DFT results

| compound | symmetry | functional | result |
|---|---|---|---|
| ScTi2Co2 | P4/mbm | r2SCAN | shortest Ti–Co bond length 2.55 angstrom; shortest Sc–Co bond length 2.77 angstrom |
| Ta$_{6}$W$_{5}$Fe | Immm, No. 71 | r2SCAN | shortest Ta–Fe bond length 2.75 angstrom; shortest Ta–W bond length 2.76 angstrom |
| Ca$_{3}$Pd$_{4}$In$_{4}$ | Immm, No. 71 | r2SCAN | shortest Pd–In bond length 2.68 angstrom; shortest Ca–Pd bond length 3.11 angstrom |
| Sc$_{7}$Hf$_{2}$ | P-31m, No. 162 | r2SCAN | shortest Sc–Hf bond length 3.19 angstrom; shortest Sc–Sc bond length 3.20 angstrom |
| OsAsSe | P2$_{1}$/c, No. 14 | r2SCAN | shortest Os–Se bond length 2.44 angstrom; shortest Os–As bond length 2.49 angstrom |
| MoRh$_{6}$In | P4/mmm, No. 123 | r2SCAN | shortest Mo–Rh bond length 2.67 angstrom; shortest Rh–Rh bond length 2.67 angstrom; shortest Rh–In bond length 2.74 angstrom |
| K$_{2}$ZnPd$_{2}$O$_{6}$ | C2/m, No. 12 | r2SCAN | shortest Pd–O bond length 2.02 angstrom; shortest Zn–O bond length 2.10 angstrom; shortest K–O bond length 2.67 angstrom |
| Zr$_{4}$PN$_{3}$ | P6$_{3}$/mmc, No. 194 | r2SCAN | shortest Zr–N bond length 2.27 angstrom; shortest Zr–P bond length 2.63 angstrom |
| LiSc(CN$_{2}$)$_{2}$ | Pbcn, No. 60 | r2SCAN | shortest C–N bond length 1.21 angstrom; shortest Sc–N bond length 2.17 angstrom; shortest Li–N bond length 2.21 angstrom |
| C$_{10}$H$_{14}$Cl$_{2}$N$_{4}$O$_{7}$P$_{2}$ | C2/c, No. 15 | r²SCAN+rVV10 | shortest H–N bond length 1.02 angstrom; shortest H–O bond length 1.02 angstrom; shortest C–H bond length 1.08 angstrom; shortest C–N bond length 1.32 angstrom; shortest C–C bond length 1.37 angstrom; shortest P–O bond length 1.50 angstrom |
| Cs$_{2}$PbBrCl$_{3}$ | I4mm, No. 107 | r²SCAN+rVV10 | shortest Pb–Cl bond length 2.80 angstrom; shortest Pb–Br bond length 3.02 angstrom; shortest Cs–Cl bond length 3.42 angstrom; shortest Cs–Br bond length 3.48 angstrom |
| YAgUS$_{4}$ | Imma, No. 74 | r²SCAN+rVV10 | shortest Ag–S bond length 2.57 angstrom; shortest U–S bond length 2.69 angstrom; shortest Y–S bond length 2.73 angstrom |
| SrZn$_{7}$Al$_{5}$ | Imm2, No. 44 | r2SCAN | shortest Zn–Zn bond length 2.55 angstrom; shortest Zn–Al bond length 2.61 angstrom; shortest Al–Al bond length 2.68 angstrom; shortest Sr–Zn bond length 3.13 angstrom |
| La6SbAs3Se2 | C2/m | r²SCAN+rVV10 | shortest La–As bond length 3.03 angstrom; shortest La–Se bond length 3.13 angstrom; shortest La–Sb bond length 3.18 angstrom |
| Fe$_{7}$Al$_{3}$ | C2/m, No. 12 | r2SCAN | shortest Fe–Al bond length 2.49 angstrom; shortest Fe–Fe bond length 2.53 angstrom |
| BaSrZn | I4mm, No. 107 | r2SCAN | shortest Sr–Zn bond length 3.37 angstrom; shortest Ba–Zn bond length 3.50 angstrom |